First-principles data

Within DFT-LDA, orthorhombic Nb$_4$AlGa in Cmmm, orthorhombic is found to have a formation enthalpy of -0.2 eV atom⁻¹. Within HSE, Hg3SnSe2Br6 in C2/m is found to have a formation enthalpy of -0.6 eV atom⁻¹. Within GGA-PBEsol, Hf2TaPtSi4 in Pmm2 is found to have a formation enthalpy of -0.5 eV atom⁻¹. Within r²SCAN, tetragonal Rh$_4$LiGaGe$_2$ in P4/mmm, tetragonal is found to have a formation enthalpy of -0.6 eV atom⁻¹. tetragonal SrMoAsO$_2$ in P4/mmm, tetragonal was studied in GGA-PBEsol, where its formation enthalpy equals -1.5 eV atom⁻¹. monoclinic Nb$_{10}$Mo in C2/m, monoclinic was studied in HSE, where its formation enthalpy equals 0.0 eV atom⁻¹. Within optB86b-vdW, Sc2InTe in R3m (remark: doubtful: it includes the strain energy of another functional's geometry) is found to have a formation enthalpy of -0.7 eV atom⁻¹. Ga3Cu3SeS5 in P31m was studied in HSE, where its formation enthalpy equals -0.5 eV atom⁻¹. Within r²SCAN, cubic TiFeNiZn in F$\bar{4}$3m, cubic is found to have a formation enthalpy of -0.2 eV atom⁻¹. monoclinic Zr$_4$CoPdP$_2$ in Pm, monoclinic was studied in optB88-vdW (remark: doubtful: it includes the strain energy of another functional's geometry), where its formation enthalpy equals -1.0 eV atom⁻¹. tetragonal Ru$_2$CoNiAl$_4$ in P4mm, tetragonal was studied in TM, where its formation enthalpy equals -0.6 eV atom⁻¹. monoclinic Li$_2$SnGeS$_4$ in Cm, monoclinic was studied in SevenNet-0 (machine-learned potential) (remark: doubtful: it relaxed to a cell whose proportions differ from the given one's by over 8%), where its formation enthalpy equals -0.8 eV atom⁻¹. orthorhombic Al$_5$AsSe$_4$ in Immm, orthorhombic was studied in r²SCAN, where its formation enthalpy equals -0.5 eV atom⁻¹. Within LAK, AlAsSiS in P3m1 (remark: doubtful: it includes the strain energy of another functional's geometry) is found to have a formation enthalpy of -0.6 eV atom⁻¹. Within PET-OMAD-S (machine-learned potential), rhombohedral In$_2$Ga$_5$PBi$_6$ in R3m, rhombohedral is found to have a formation enthalpy of 0.1 eV atom⁻¹. monoclinic K$_3$SiTe$_3$ in C2/m, monoclinic was studied in SevenNet-0 (machine-learned potential), where its formation enthalpy equals -0.9 eV atom⁻¹. Within MS0, delafossite CuMnO$_2$ in R$\bar{3}$m, rhombohedral (remark: doubtful: it includes the strain energy of another functional's geometry) is found to have a formation enthalpy of -1.4 eV atom⁻¹. cubic SrAg$_4$Sn in F$\bar{4}$3m, cubic was studied in r²SCAN, where its formation enthalpy equals -0.2 eV atom⁻¹. tetragonal LuZnSn$_2$ in P4/nmm, tetragonal was studied in r²SCAN, where its formation enthalpy equals -0.4 eV atom⁻¹. Cr3Fe5 in Cmmm was studied in optPBE-vdW (remark: doubtful), where its formation enthalpy equals 0.1 eV atom⁻¹. CaPbHgO2Cl2 in Cm was studied in HSE, where its formation enthalpy equals -1.6 eV atom⁻¹. Within GGA-PBEsol, rhombohedral Ga$_4$Si$_3$GeO$_{14}$ in R$\bar{3}$m, rhombohedral is found to have a formation enthalpy of -2.2 eV atom⁻¹. Within r2SCAN-L, hexagonal LiYbSi in P$\bar{6}$m2, hexagonal (remark: doubtful: it includes the strain energy of another functional's geometry) is found to have a formation enthalpy of -0.4 eV atom⁻¹. monoclinic Rb$_2$SrZn$_2$S$_4$ in C2/m, monoclinic was studied in SevenNet-0 (machine-learned potential), where its formation enthalpy equals -1.3 eV atom⁻¹. trigonal Ti$_3$Pt$_2$NiGe$_3$ in P3m1, trigonal was studied in GGA-PBEsol, where its formation enthalpy equals -0.8 eV atom⁻¹. Within r²SCAN, hexagonal VCoSi in P$\bar{6}$2m, hexagonal (remark: doubtful: it includes the strain energy of another functional's geometry) is found to have a formation enthalpy of -0.5 eV atom⁻¹. Within BEEF-vdW, Ba2RuHgN in P4/mmm is found to have a formation enthalpy of -0.4 eV atom⁻¹. Within r²SCAN, hexagonal Ba$_5$Ga$_5$Cd in P$\bar{6}$m2, hexagonal is found to have a formation enthalpy of -0.5 eV atom⁻¹. Within DFT-LDA, SbSe2 in Pa-3 (remark: doubtful: it includes the strain energy of another functional's geometry) is found to have a formation enthalpy of 0.0 eV atom⁻¹. rhombohedral In$_4$Al$_3$P$_4$Sb$_3$ in R3m, rhombohedral was studied in PBEsol+D3(BJ) (remark: doubtful: it includes the strain energy of another functional's geometry), where its formation enthalpy equals -0.1 eV atom⁻¹. Within GGA-PBEsol, hexagonal Zr$_2$NiSbP in P6$_3$/mmc, hexagonal is found to have a formation enthalpy of -1.0 eV atom⁻¹. rhombohedral TaRh in R$\bar{3}$m, rhombohedral was studied in PET-MAD-S 1.6 (machine-learned potential), where its formation enthalpy equals -0.3 eV atom⁻¹.